DFT results

crystal; case; functional; length of the forming H–I bond [Å]; H–I Mayer bond order (forming bond)
transition state of the gas-phase protolysis MoO2I2 + HN(CH3)2 → MoO2(N(CH3)2)I + HI; singlet pathway; ωB97X-D3(BJ); 1.89; 0.69